Computed values

Compound & System & Method & Remark & Result \\
\hline
freestanding ZrO$_{2}$ membrane with (100) faces and 8 cation layers, derived from the centrosymmetric Pbcn polymorph & Miller indices referred to a 5.0 × 5.6 × 5.2 Å cell, clean surface & r2SCAN+rVV10 & not checked against measurements; the Pbcn crystal isn't quite a minimum; it may have no barrier to the lower form; only metastable & layer-resolved ECoN averaged over both slab faces, cation layer 1 from the surface 4.8; layer-resolved ECoN averaged over both slab faces, cation layer 2 from the surface 6.4; layer-resolved ECoN averaged over both slab faces, cation layer 3 from the surface 5.9; layer-resolved ECoN averaged over both slab faces, cation layer 4 from the surface 5.9 \\
free-standing (101) slab of polar orthorhombic (Pca21) HfO$_{2}$ with 8 cation layers & polar direction c, surface excess of 3 O per 36 Å² on each side, as peroxo species & r2SCAN+rVV10 & not checked against measurements; it may have no barrier to the lower form; only metastable & ECoN in cation layer 1 (numbered from the positive face of the polarization) 6.8; ECoN in cation layer 2 (numbered from the positive face of the polarization) 6.5; ECoN in cation layer 3 (numbered from the positive face of the polarization) 6.4; ECoN in cation layer 4 (numbered from the positive face of the polarization) 6.5; ECoN in cation layer 5 (numbered from the positive face of the polarization) 6.4; ECoN in cation layer 6 (numbered from the positive face of the polarization) 6.6 \\
free-standing (100) slab of antipolar orthorhombic (Pbca) Hf$_{0.5}$Zr$_{0.5}$O$_{2}$ with 6 cation layers & indexing basis (a, b, c) = (10.0, 5.2, 5.1) Å, interleaved Hf and Zr planes, ε$_{∥}$ = -3% (biaxial), both faces bare & r2SCAN+rVV10 & not checked against measurements; it may have no barrier to the lower form; only metastable & layer-resolved ECoN averaged over both slab faces, cation layer 1 from the surface 4.95; layer-resolved ECoN averaged over both slab faces, cation layer 2 from the surface 5.8; layer-resolved ECoN averaged over both slab faces, cation layer 3 from the surface 6.9 \\
7-cation-layer α-Ga$_{2}$O$_{3}$(10$\bar{1}$0) slab (corundum, R$\bar{3}$c) in vacuum & Miller indices referred to a 5.0 × 5.0 × 13.4 Å cell, clean surface & r2SCAN+rVV10 & not checked against measurements & layer-resolved ECoN averaged over both slab faces, cation layer 1 from the surface 3.8; layer-resolved ECoN averaged over both slab faces, cation layer 2 from the surface 5.1; layer-resolved ECoN averaged over both slab faces, cation layer 3 from the surface 5.5; layer-resolved ECoN averaged over both slab faces, cation layer 4 from the surface 5.3 \\